DFT results

one Pb atom on free-standing pristine monolayer h-BN | RPBE on r2SCAN+rVV10 geometries (remark: not checked against measurements; assumes that the spin changes freely) | out-of-plane migration barrier through the layer from the landing site 9.82 eV
one Pt atom on free-standing monolayer 1H-MoTe2 with O in place of one Te of the upper face | RPBE on r2SCAN+rVV10 geometries (remark: not checked against measurements; a trap on the path costs more to leave; from below, a trap on the path costs more to leave) | energy barrier for penetration through the sheet from above, measured from the landing site 0.19 eV | Ea for penetration of the sheet from below, from the landing site 0.74 eV
one Nb atom on a free-standing pristine NbS2 monolayer with the trigonal prismatic 1H structure | r2SCAN+rVV10 on rev-vdW-DF2 geometries (remark: not checked against measurements; noisy, as this method makes the sheet falsely magnetic) | out-of-plane migration barrier through the layer from the landing site 2.89 eV
single P atom on a pristine freestanding h-BN monolayer | rev-vdW-DF2 on r2SCAN+rVV10 geometries (remark: r2SCAN+rVV10 missed the one such barrier measured; bonds of the sheet break open; the guest pulls one of the sheet's atoms from its place; the atom probably desorbs more easily than it passes; assumes that the spin changes freely; partly strain, at r2SCAN+rVV10's lattice constant) | sheet-crossing barrier Eb referenced to the landing site 5.64 eV
one Sr atom on free-standing graphene with a Stone-Wales defect | RPBE on r2SCAN+rVV10 geometries (remark: not checked against measurements) | out-of-plane migration barrier through the layer from the landing site 9.91 eV
one Ag atom on free-standing graphene with a divacancy whose 4 rim atoms each carry one H | HSE06+rVV10 on r2SCAN+rVV10 geometries (remark: not checked against measurements) | out-of-plane migration barrier through the layer from the landing site 2.56 eV
one Cl atom on unsupported monolayer graphene containing a six-atom ring vacancy with substitutional N at its 6 edge sites | rev-vdW-DF2 on r2SCAN+rVV10 geometries (remark: r2SCAN+rVV10 missed the one such barrier measured; partly strain, at r2SCAN+rVV10's lattice constant) | sheet-crossing barrier Eb referenced to the landing site 0.59 eV | transition-state energy ETS for penetration (isolated-atom reference) -0.12 eV | energy relative to ½ Cl2 (at the transition state for passing through) 1.29 eV
one Sn adatom on unsupported monolayer 1H-MoS2 with both S sites of one vertical column occupied by O | RPBE on r2SCAN+rVV10 geometries (remark: not checked against measurements; assumes that the spin changes freely) | out-of-plane migration barrier through the layer from the landing site 5.69 eV
one Cr atom on free-standing monolayer h-BN with a single N vacancy | RPBE on r2SCAN+rVV10 geometries (remark: not checked against measurements) | energy barrier for penetration through the sheet from above, measured from the landing site 2.66 eV | Ea for penetration of the sheet from below, from the landing site 2.66 eV
one Cr atom on a free-standing 1H-TaS2 sheet with an isolated Ta vacancy | rev-vdW-DF2 (remark: not checked against measurements; the atom falls into the opening, which then holds it; leaving the opening costs more) | out-of-plane migration barrier through the layer from the landing site 0.00 eV
one Na atom on free-standing graphene with a divacancy whose 4 rim atoms each carry one H | r2SCAN+rVV10 (remark: not checked against measurements) | out-of-plane migration barrier through the layer from the landing site 2.04 eV
Mn (single atom) / free-standing pristine hexagonal SiO2 bilayer | rev-vdW-DF2 on r2SCAN+rVV10 geometries (remark: not checked against measurements) | out-of-plane migration barrier through the layer from the landing site 1.00 eV
single Li atom on freestanding 1H-phase WSe2 monolayer with both Se atoms removed from each of two neighbouring columns | HSE06+rVV10 on r2SCAN+rVV10 geometries (remark: not checked against measurements; assumes that the spin changes freely) | out-of-plane migration barrier through the layer from the landing site 1.26 eV
one Ir atom on free-standing monolayer 1H-MoTe2 with O in place of one Te of the upper face | HSE06+rVV10 on r2SCAN+rVV10 geometries (remark: not checked against measurements; may not be converged; a trap on the path costs more to leave; from below, a trap on the path costs more to leave) | energy barrier for penetration through the sheet from above, measured from the landing site 0.37 eV | Ea for penetration of the sheet from below, from the landing site 0.17 eV
single Ir atom on free-standing graphene with a V_C monovacancy, 6% biaxial tensile strain | rev-vdW-DF2 on r2SCAN+rVV10 geometries (remark: not checked against measurements; leaving the opening costs more) | out-of-plane migration barrier through the layer from the landing site 1.05 eV
one Au atom on free-standing monolayer 1H-MoS2 with one S vacancy in the top face, under 4% biaxial tensile strain | HSE06+rVV10 on r2SCAN+rVV10 geometries (remark: not checked against measurements; from below, a trap on the path costs more to leave) | energy barrier for penetration through the sheet from above, measured from the landing site 3.49 eV | Ea for penetration of the sheet from below, from the landing site 1.39 eV